Calculated properties

HSEsol predicts that BaZn₂P₂ [Fmmm, No. 69] has a D(E) averaged from about 0.4 eV below to about 0.4 eV above E_F of 0.256 states/eV per atom. LDA gives CaTlInBr₃Cl [Cm, No. 8] (remark: doubtful: it relaxed to a cell whose proportions differ from the given one's by over 8%) a m_h* (harmonic average over directions) of 1.383 m_e. SevenNet-0 (machine-learned potential) predicts that Tl2PbI3Cl [Cm] (remark: doubtful: it relaxed to a cell whose proportions differ from the given one's by over 8%) has a cell volume per atom of 46 Å³ per atom. In the lab, unstrained HfS2 (CdI2 type, P-3m1) shows a = 3.62, c = 5.82 Å. In the lab, unstrained HfS2 (hexagonal, P-3m1) shows a density of 6 g/cm³. r2SCAN+D3(BJ) gives 1T-hafnium disulphide (under uniaxial strain of -4.5% in the [11-20] direction) an a-axis lattice constant of 3.602 Å, a lattice constant c of 5.906 Å, a density ρ of 6.245 g cm⁻³, a mean distance to the closest neighbouring atom of 2.508 Å, a minimum first-shell distance around S of 2.508 Å and a longest S bond length in the first coordination shell of 2.544 Å.